Simulation summary

We ran r2SCAN on r2SCAN+rVV10 geometries on an isolated slab with 6 metal-atom layers built from bulk P21/c ZrO2 in the (-111) orientation (bare, doped with 1 N for O and 1 F for O per 44 Å² cell, dopants in the second cation layer) (remark: the same calculation in r2SCAN+rVV10 missed its lab check) and found that its segregation energy E_seg relative to the slab center (negative = favorable) is -0.100 eV per N. We ran r2SCAN on an O atom (bonded to 1 In and 2 Ga; 2.99 Å from the defect) at an O vacancy holding two H (charge 0; as two H on metals; the missing O was bonded to 3 Ga; nearest metals Ga at 1.9 Å, Ga at 2.0 Å, Ga at 2.1 Å, Ga at 3.7 Å and Ga at 3.9 Å) in a-InGaO (In:Ga = 1:5) (remark: not checked against measurements; a learned potential made the glass; with the core hole its sign may differ) and found that its initial-state chemical shift of the O 1s binding energy from its mean in the defect-free film is 0.67 eV and its defect-induced initial-state shift in the O 1s binding energy of the same atom is -0.02 eV. When the O(i)–O(i) pair in β-trisilicon tetranitride (M_tot = 1 μ_B at q = -1, M_tot = 0 μ_B at q = -2) is calculated with r2SCAN, the mass-weighted displacement ΔQ between charge states -1 and -2 is 3.08 amu^½ Å and the largest shift in atomic position between the relaxed -1 and -2 charge states is 0.47 angstrom. When the band of the antisymmetric C-H stretch of CH3 bonded to C (4 modes per cell) at the reacting site after the step O-HfCl3* + iPrOH → O-HfCl2(OiPr)* + HCl (earlier: HfCl4 binds at O-H and loses Cl as HCl) on (101)-oriented alpha-cristobalite SiO2 with 4.9 Q3 Si-OH surface sites per nm² (slab model with a cell area of 1.6 nm²) is calculated with PBEsol (remark: another conformer than in r2SCAN+rVV10; the product may have lower forms), the mean internuclear distance r of the bonds taking part in the stretch is 1.103 angstrom. When an O atom (of a hydroxyl; neighbours In at 2.20 Å (which has 6 O), In at 2.22 Å (6 O); H at 0.974 Å; 0.97 Å from the defect) at interstitial H (charge +1; as a hydroxyl; nearest metals Ga at 2.6 Å, In at 2.7 Å, In at 2.7 Å, Zn at 3.2 Å and Ga at 3.2 Å) in amorphous In-Ga-Zn oxide (In:Ga:Zn = 2:3:1) is calculated with HSE06 on r2SCAN geometries (remark: such values missed their lab check; a learned potential made the glass; includes a lasting rearrangement of the glass; the sign means little, as η is near 1), the C_Q(¹⁷O) is -5.90 MHz and the ηQ is 0.95. We ran r2SCAN on Zn2SnO4 (P4122) doped with W on 6.25% of the Sn sites (7.7×10²⁰ cm⁻³) (periodic array of neutral dopants, at the undoped r2SCAN lattice, site symmetry 2) (remark: not checked against measurements) and found that its interatomic distance from W averaged over its first nearest neighbors (1NN) is 1.994 angstrom, its shortest bond length around W is 1.919 angstrom, its longest W nearest-neighbor bond length is 2.056 angstrom, its off-centre displacement of tungsten is 0.03 angstrom, its spin magnetic moment per dopant atom is 1.02 μ_B and its average first-nearest-neighbor (1NN) distance at the host site prior to substitution is 2.076 angstrom. When the Sr(Hf)–Sr(Hf) pair in ordered Hf0.5Zr0.5O2 in Pc, monoclinic (polar orthorhombic phase, Hf and Zr in alternate (001) planes, charge -1, spin 1/2, about C1 symmetry, nucleus: Zr with 7 O at 2.03 to 2.38 Å, 2.11 Å from the atom with the most spin) is calculated with r2SCAN on HSE06 geometries (remark: this charge is never the stable one), the Voronoi atomic spin population ρ is -0.012 electrons. When randomly distributed F interstitials in copper dialuminide in I4/mcm, tetragonal (c = 11.9/100 per lattice site) is calculated with PBEsol (remark: a cell changed shape, which a film might not allow), the calculated density is 4.34 g/cm3 and the volume dilatation referred to a perfect lattice of as many sites (uncertain by no less than 0.5 percentage points) is 9.6 %. When a surface Hf atom (bonded to 5 O, and to N of the adsorbate; 0.8 Å below the adsorbate-free surface's top heavy atom) beside reacted SiH(NMe2)3 (split into C4H13N2Si (on Hf and O) and C2H6N (on Hf)) on bare monoclinic HfO2(001) (coverage 0.95 per nm²) is calculated with r2SCAN ΔSCF on r2SCAN+rVV10 geometries (remark: its lab check passed, but had no case like this; the surface is metastable, as it has a lower form; other products may be lower; less sure for a transition metal in a compound), the XPS chemical shift of Hf 4f7/2 from the substrate component is -0.20 eV, the Hf 4f7/2 initial-state shift vs. the substrate line is -0.20 eV and the relaxation contribution to the Hf 4f7/2 chemical shift with respect to the substrate peak is 0.00 eV. When an O atom (bonded to C and Ru) of intact adsorbed Ru(acac)3 on bare Mo(110) (coverage 0.65 per nm²) is calculated with r2SCAN+rVV10 (remark: partly dissociated, with a bond stretched by over 18%; at best metastable, as a reacted form is lower), the bonded O–C distance is 1.27 angstrom, the bonded O–Ru distance is 2.08 angstrom and the height relative to the topmost heavy atom of the surface before adsorption is 4.2 angstrom. When aqueous etching of the Si–O linkage of the cluster Si(OH)3-OC(O)CH3, a model of deposited SiO2, by HF2⁻ anions (3 additional explicit water molecules, 1 M etchant, associative mechanism) is calculated with ωB97M-V/C-PCM//B3LYP-D4 (remark: this method missed its lab check), the ΔG(separated reactants → reactant complex) at 25 °C is 5.7 kJ mol⁻¹, the ΔG_TS1 referenced to the separate reactants (Si–F bond making and H transfer, T = 25 °C) is 28.0 kJ mol⁻¹, the relative Gibbs energy of the intermediate adduct (25 °C, separated reactants taken as zero) is 0.4 kJ mol⁻¹, the ΔG_TS2 (Si-O breaking + H transfer, T = 25 °C, relative to the free reactants) is 8.8 kJ mol⁻¹ and the G(product complex) − G(separated reactants) at 25 °C is -16.3 kJ mol⁻¹. We ran LAK + Landauer transport on N at the Σ3 (111)[1-10] symmetric tilt grain boundary (coherent twin) in fcc Ir (interstitial, 5.21 solute atoms per nm²) (remark: the same calculation in r2SCAN missed its lab check on pure metals' clean boundaries; may not be converged) and found that its increase in resistance-area product over the clean boundary is 0.443 fΩ m², its RA product is 0.543 fΩ m², its 1 − T̄ (T̄ = mean electron transmission probability) is 50.2 % and its Landauer G/A is 0.9251 ×10¹⁵ S/m². We ran HSE06 on interstitial C near the interface of amorphous HfO2 on amorphous InGaZn4O7 (0.4 Å into the amorphous HfO2 from interface 2, bonded to 3 O at charge +4, bonded to 2 O + 1 Zn at charge +2) (remark: one site in one model; one charge is only metastable; not converged with the cell's size; its depth differs with its charge; this method missed its lab check) and found that its thermodynamic transition level ε(+4/+2) relative to the valence band maximum of amorphous HfO2 is 3.15 eV and its E_CBM(a-HfO2) − ε(+4/+2) is 2.40 eV. We ran r2SCAN on a Zn atom (bonded to 4 O; 3.80 Å from the defect) at interstitial H (charge +1; as a hydroxyl; nearest metals Ga at 2.4 Å, Ga at 2.6 Å, In at 2.6 Å, Zn at 2.8 Å and In at 3.3 Å) in amorphous mixed oxide of indium, gallium and zinc in the atomic proportions 1:4:1 (remark: not checked against measurements; a learned potential made the glass; includes a lasting rearrangement of the glass; without the cell's charged background, about 0.2 eV higher per unit of positive charge; with the core hole its sign may differ) and found that its initial-state chemical shift of the Zn 1s binding energy from its mean in the defect-free film is 0.05 eV and its defect-induced initial-state shift in the Zn 1s binding energy of the same atom is -0.08 eV. When a short-circuited Ru(0001)/wurtzite AlN(0001)/Ru(0001) capacitor (8 cation planes thick, hcp Ru strained to fit the film, abrupt single-domain model, with 1/3 N removed for each outermost cation at its top interface) is calculated with TASK on r2SCAN+rVV10 geometries (remark: not checked against measurements), the difference in average electron barrier height of the two interfaces (polarization up minus down) is -1.18 eV. When a Zn atom (bonded to 4 O; 3.95 Å from the defect) at an O vacancy holding two H (charge +2; as one H on metal and a hydroxyl; the missing O was bonded to 1 Ga and 3 Zn; nearest metals Ga at 1.7 Å, Zn at 2.3 Å, Zn at 2.8 Å, Zn at 3.0 Å and Zn at 3.4 Å) in a-GaZnO (Ga:Zn = 1:2) is calculated with LAK on r2SCAN geometries (remark: such values missed their lab check; a learned potential made the glass; the sign means little, as η is near 1), the nuclear quadrupole coupling constant C_Q of ⁶⁷Zn is -39.4 MHz. We ran B3LYP-D4/C-PCM on TS2 (GaCl2(H2O)-OGa(OH)2(H2O) + H3PO4, Ga–O cleavage, Ga2O3 cluster model, aq.) (3 further explicit waters, etchant at 1 mol/L, a path on which the metal first binds the new group; at this point: Ga-O breaks) and found that its Ga–O distance to the leaving group is 2.543 angstrom and its imaginary frequency (absolute value) is 102 cm^-1. We ran ωB97X-D3(BJ) on the transition state of the gas-phase oxidative addition IrCp + H2O → IrHCp(OH) (singlet path) and found that its length of the O-H bond being cleaved is 1.19 angstrom, its order of the breaking oxygen-hydrogen bond from Mayer analysis is 0.48, its forming Ir–O bond length is 2.08 angstrom, its forming-bond Ir-O Mayer BO is 0.48, its forming Ir–H bond length is 1.74 angstrom and its forming-bond Ir-H Mayer BO is 0.54. We ran HISS on the C(O) defect in hexagonal lanthanum(III) oxide (N↑ − N↓ equivalent to 0 μB at q = +6 and 1 μB at q = +5, higher-lying local minimum at q = +6) (remark: one charge is never the lowest (negative U); an unsure charge correction; the host also self-traps holes; such values missed their lab check) and found that its spectral width of the emission at T = 0 K (h⁺ capture, initial q = +5) is 0.76 eV. We ran RPBE ΔSCF on r2SCAN+rVV10 geometries on an N atom (in C4H10NSi; bonded to 2 C and Si) of reacted SiMe2(NMe2)2 (split into C4H10NSi (on Ti), 2 × H (on Ti) and C2H6N (on Ti)) on clean (0001) surface of titanium (surface concentration Γ = 0.84 nm⁻²) (remark: its lab check passed, but had no case like this; other products may be lower; the hole is probably overscreened in this small cell) and found that its N 1s core-level binding energy relative to EF (calibrated against one experimental peak) is 398.87 eV. When an O atom (neighbours In at 2.17 Å (which has 5 O), In at 2.20 Å (5 O), In at 2.29 Å (5 O), In at 2.45 Å (5 O); 2.4 Å from the defect) at an O vacancy (charge +2; the missing O was bonded to 3 In; nearest metals In at 2.5 Å, In at 2.6 Å, In at 2.6 Å, In at 3.4 Å and In at 3.4 Å) in amorphous In-Zn oxide (In:Zn = 5:1) is calculated with LAK on r2SCAN geometries (remark: such values missed their lab check; a learned potential made the glass), the C_Q(¹⁷O) is 2.44 MHz and the ηQ is 0.47. When an O atom (bonded to 2 In and 2 Zn; 2.97 Å from the defect) at an O vacancy with one H 2.6 Å away (charge +1; as H on metal; the missing O was bonded to 1 In and 3 Zn; the metals nearest to the vacant site are Zn at 2.4 Å, Zn at 2.6 Å, Zn at 2.7 Å, In at 2.9 Å and Zn at 3.1 Å) in a-InZnO (In:Zn = 1:5) is calculated with LAK on r2SCAN geometries (remark: such values missed their lab check; a learned potential made the glass; includes a lasting rearrangement of the glass), the C_Q(¹⁷O) is -1.45 MHz. We ran r2SCAN on interstitial He in TiAlN2 in I41/amd (another low site, He next to 1 Al and 2 N, 0.95 Å from the nearest ideal Al site) (remark: not checked against measurements) and found that its energy above the r2SCAN most stable site with He neighboured by 2 Ti, 4 N and 2 Al, ZPE not included is 0.01 eV. When gaseous Zn(GeH3)Cl (name: chloro(germyl)zinc) is calculated with G0W0@ωB97X-D3(BJ)//ωB97X-D3(BJ), the vertical ionization energy from occupied level 1 (counted from the HOMO, degenerate levels as one) is 10.4 eV. We ran r2SCAN+rVV10 on a 2-atom Fe cluster on Ru(0001), with a quarter layer of O in hcp hollows (2×2) (lowest form found, including any reaction with the surface) (remark: this method missed its lab check; it reacts with the surface, and a lower structure may well be missing; the slab's magnetism may be an artefact) and found that its energy gain per atom on clustering of isolated adatoms (positive if clustering is favourable) is 0.75 eV, its E_form per atom (vs. bulk metal) is 0.44 eV and its Eb = (E_slab + n E_atom − E_cluster/slab)/n is 4.44 eV. When an O atom (bonded to 3 Ga; 2.96 Å from the defect) at interstitial H (charge +1; as a hydroxyl; nearest metals Ga at 2.4 Å, Ga at 2.4 Å, Ga at 2.6 Å, Ga at 2.9 Å and Ga at 2.9 Å) in amorphous Ga-Zn oxide (Ga:Zn = 2:1) is calculated with HSE06 on r2SCAN geometries (remark: such values missed their lab check; a learned potential made the glass; includes a lasting rearrangement of the glass), the C_Q(¹⁷O) is 5.81 MHz. When a bilayer of GaSe-type GaInS2 (S-Ga-In-S from the bottom) on SnSe2 in AbC BaaB stacking (stacking listed bottom to top, anions in uppercase, layers strained to a common in-plane lattice constant) is calculated with HSE06 on r2SCAN+rVV10 geometries (remark: not checked against measurements), the calculated E_gap is 1.38 eV. We ran rev-vdW-DF2 on r2SCAN+rVV10 geometries on the reaction Si-O + CH3OH → Si-OCH3 + H-O of one molecule with one Si-O bond in P-doped silica glass (PSG, atomic P/Si = 1/8, Si32P4O74 supercell) (representative scissile bond of 1.62 Å, attacked Si center 4-fold coordinated by O, departing O 2-fold by Si with a bond angle of 131°) (remark: the same calculation in r2SCAN+rVV10 missed its lab check on reaction energies; the glass is a bond-switching model) and found that its reaction energy relative to the gas-phase molecule and the pristine glass (negative = exothermic) is 0.65 eV. We ran r2SCAN on the Fe(Si) defect in 4H-carborundum in P63mc, hexagonal (at a hexagonal (h) Si lattice site, total spin moment 3 μB in the +1 charge state and 4 μB in the 0 charge state) (remark: the spin is unsure) and found that its mass-weighted displacement ΔQ between charge states +1 and 0 is 0.74 amu^½ Å and its largest shift in atomic position between the relaxed +1 and 0 charge states is 0.07 angstrom. When one Pd adatom on free-standing monolayer 1H-MoS2 with two S vacancies, one per face at the closest possible separation, under 4% biaxial tensile strain (relaxed adsorption geometry) is calculated with r2SCAN+rVV10 (remark: this method missed its lab check), the absolute out-of-plane displacement from the sheet mid-plane is 1.89 angstrom. When F on O's site in amorphous Ga-Zn oxide (Ga:Zn = 1:5) (mean over 5 sites with 3 Zn around the defect's anion) is calculated with HSE06 (remark: a learned potential made the glass; not checked against measurements; a lower hop is often missed; one hop doesn't show how mobile it is), the minimum hopping barrier Eb of F in charge state +1 is 1.61 eV. When CH2CH2I on CH2CHCH2/Rh(111) at a precoverage of 3.0 CH2CHCH2/nm² (periodic surface cell of 1.01 square nanometres) is calculated with rev-vdW-DF2 (remark: the layer rearranges into a higher form than its reference, and a lower one may exist; an adsorbed state may be short-lived), the Bader net charge Q_ads is -0.03 e, the ΔΦ (after minus before adsorption) is -0.19 eV and the highest harmonic vibrational frequency of the adsorbate is 3051 cm^-1.